{"formula": "clean GaN(10-10) slab", "case": "F atom (bonded to Ga of the surface; F-surface Ga 1.75 Å) of reacted SF6 (split into F3S (on N), F (on N) and 2 × F (on Ga)), coverage 1.01 per nm²", "xc": "r2SCAN+rVV10", "remark": "other products may be lower", "vertical offset Δz from the highest non-H atom of the pre-adsorption surface [Å]": 1.8}
{"formula": "a-InGaZnO (In:Ga:Zn = 10:1:1)", "case": "O atom (bonded to 2 In and 1 Ga; 2.51 Å from the defect) at interstitial H (charge -1; as H on metal; nearest metals In at 1.8 Å, Ga at 2.3 Å, In at 2.9 Å, In at 2.9 Å and In at 3.7 Å)", "xc": "HSE06 on r2SCAN geometries", "remark": "such values missed their lab check; a learned potential made the glass; usually not the lowest form at this charge", "C_Q (e²qQ/h) of ¹⁷O [MHz]": 5.32}
{"formula": "a-In-Zn-O (cation ratio In:Zn = 1:2)", "case": "O atom (bonded to 2 In and 1 Zn; to 2 In and 2 Zn without the defect; 2.71 Å from the defect) at interstitial H (charge +1; as a hydroxyl; nearest metals Zn at 2.3 Å, In at 2.7 Å, Zn at 2.8 Å, In at 2.9 Å and Zn at 3.0 Å)", "xc": "DFT (r2SCAN)", "remark": "such values missed their lab check; a learned potential made the glass; includes a lasting rearrangement of the glass", "C_Q (e²qQ/h) of ¹⁷O [MHz]": 5.05, "asymmetry parameter η of the electric field gradient tensor": 0.17}
{"formula": "MgAl2O4 spinel", "case": "Y at the Mg position", "xc": "r2SCAN with HSE06 band edges + a polaron self-interaction correction", "remark": "this method missed its lab check on levels", "ZPL position for hole capture by a center of charge 0 [eV]": 6.86, "reorganization energy for hole capture by the q = 0 defect [eV]": 1.04, "average phonon energy ⟨ħω⟩ for hole trapping at a defect of charge 0 [meV]": 86, "Huang–Rhys factor S (lower bound, hole capture, q = 0)": 12.2, "classical barrier for nonradiative hole capture in charge state 0 [eV]": 8.10, "full width at half maximum of the emission band at room temperature for hole capture at charge 0 [eV]": 0.73}
{"formula": "monoclinic ZrO2", "case": "N at the O position next to Nb at the Zr position, charge -1, spin 1/2, on the O site with 4 Zr at a mean 2.21 Å, about C1 symmetry, nucleus: Zr with 7 O at 2.05 to 2.28 Å, 3.43 Å from the atom with the most spin", "xc": "r2SCAN on HSE06 geometries", "Voronoi spin population of the atom [electrons]": 0.008}
{"formula": "alpha-quartz SiO2", "sg": "P3221", "case": "C on Si's site next to a vacancy of O, net spin 1 μB at charge -1 and 0 μB at charge -2", "xc": "DD-r2SCAN", "remark": "it has rearranged away from the named sites; such values missed their lab check", "full width at half maximum of the emission band at 0 K for hole capture at charge -2 [eV]": 0.63}
{"formula": "bare (0001)-oriented cobalt surface", "case": "ordered monolayer of the alkyne C8H6 (R-C≡CH → RCC* + ½ H2, R = phenyl), 4.76 molecules per nm², 2 per cell", "xc": "r2SCAN+rVV10 on rev-vdW-DF2 geometries", "remark": "not checked against measurements; uncertain by about 0.2 μB", "change in spin moment of the ferromagnetic slab upon adsorption [μB per molecule]": -0.7}
{"formula": "AlN", "case": "Be at the Al position next to Mg at the Al position, in its lowest form at each charge", "xc": "hybrid DFT (HSE06)", "remark": "not checked against measurements", "ΔV_rel (q = -1, E_F = E_V) [Å³]": 0.9, "relaxation volume for q = -1, E_F at the CBM [Å³]": -6.0, "strain derivative of the defect formation energy, dE_f/dε, for biaxial tension in the (001) plane, q = -1, E_F at the VBM [meV/%]": -167, "minimum ∂E_form/∂ε over orientations, uniaxial tension along [100] with lateral relaxation, charge state -1, Fermi level at E_v [meV/%]": -61, "strain coefficient of the formation energy (tension positive) for uniaxial loading along [100] with free lateral relaxation, most positive over orientations, charge -1, Fermi level at E_V [meV/%]": -56}
{"formula": "Si", "case": "interstitial F atom next to an interstitial O atom, net spin 1 μB at charge 0 and 0 μB at charge -1, in a metastable form at charge -1", "xc": "DD-r2SCAN + one-dimensional multiphonon theory with HSE06 coupling", "remark": "one charge is never the lowest (negative U); one charge would lose its carrier to a band; such values missed their lab check badly, and real capture can be far faster", "direct nonradiative multiphonon electron capture cross section at room temperature, initial charge state 0 [cm²]": 5.8e-16}
{"formula": "W diffusion along the coincidence interface of Ru(0001) with Ta-terminated WC-type TaN(0001)", "case": "matched at 16:13 surface cells, rotated by 13.9°, TaN strained by 2.2% and 2.2%", "xc": "DFT (PBEsol)", "remark": "the same calculation in r2SCAN missed its lab check; an idealized interface; metastable, as the host can rebuild around the defect", "ΔE for moving the solute from its most stable bulk Ru site to the segregation site (negative = downhill) [eV]": -0.13}
{"formula": "2H-WSe2", "sg": "P63/mmc", "case": "N on Se's site next to Re on W's site, 2H polytype, at the measured lattice, charge 0, Cs symmetry, local vibrational mode: the 3rd highest of 4, mainly a stretch of Re-N", "xc": "DFT (r2SCAN)", "harmonic wavenumber ν̃ [cm^-1]": 557, "harmonic wavenumber after ¹⁴N → ¹⁵N isotopic substitution at the defect N atom [cm^-1]": 539}
{"formula": "rearranged surface-fluorinated m-HfO2(-111) slab bearing F, with HF adsorbed at an areal density of 6.1 nm⁻²", "case": "removal of one surface atom as HfF4(g), 1.31 nm² cell", "xc": "HSE06//r2SCAN+rVV10", "remark": "not checked against measurements; a rebuilt layer, which a real surface needn't reach; an upper bound", "minimum removal energy over the sites sampled, any ligands coming from the surface [eV]": 1.88}
{"formula": "a-InGaZnO (In:Ga:Zn = 1:3:6)", "case": "Ga atom (bonded to 4 O; 3.07 Å from the defect) (the higher in coupling of 2 such) at an O vacancy (charge +2; the missing O was bonded to 1 Ga and 2 Zn; nearest metals Zn at 2.3 Å, Zn at 2.4 Å, Zn at 2.9 Å, Ga at 3.0 Å and Ga at 3.1 Å)", "xc": "LAK on r2SCAN geometries", "remark": "such values missed their lab check; a learned potential made the glass; includes a lasting rearrangement of the glass", "⁷¹Ga quadrupole coupling constant (C_Q) [MHz]": 18.0}
{"formula": "a-InGaZnO (In:Ga:Zn = 2:1:2)", "case": "Zn atom (bonded to 4 O; 2.32 Å from the defect) at an O vacancy (charge 0; the missing O was bonded to 1 In and 3 Zn; nearest metals Zn at 1.5 Å, In at 1.9 Å, Zn at 2.3 Å, Zn at 2.5 Å and Zn at 3.7 Å)", "xc": "DFT (r2SCAN)", "remark": "not checked against measurements; a learned potential made the glass; with the core hole its sign may differ", "initial-state Zn 1s core-level binding energy shift relative to the Zn average in the defect-free film [eV]": 0.44, "initial-state contribution to the Zn 1s binding energy shift, referenced to the same atom with no defect present [eV]": -0.08}
{"formula": "sinoite (Si2N2O)", "case": "vanadium at the Si position, charge 0, spin 1/2, about C1 symmetry, nucleus: Si with 1 O at 1.62 Å and 3 N at 1.71 to 1.73 Å, 3.16 Å from the atom with the most spin", "xc": "PBEsol on HSE06 geometries", "remark": "the isotropic part lacks core polarization", "²⁹Si a_iso [MHz]": -30.8, "²⁹Si dipolar hyperfine coupling T (A∥ = a_iso + 2T) [MHz]": -1.70}
{"formula": "dissociation of adsorbed Si2Cl6 into 2 SiCl3* on Si-terminated NbSi2(10-12) precovered with 6.5 CH3 nm⁻²", "case": "1.53 nm² cell", "xc": "harmonic transition-state theory on r2SCAN+rVV10//rev-vdW-DF2", "remark": "the same calculation in rev-vdW-DF2 missed its lab check on clean surfaces' barriers; the surface itself rearranges; the layer rearranges into a higher form than its reference, and a lower one may exist; may include a further rebuilding of the surface; any barrier to entering the layer is left out; may be too fast, as any rise to the separated fragments isn't counted; further bonds break past the saddle", "log10(s_r) at 300 °C, with s_r the reactive sticking coefficient without blocking by the layer": -19.4}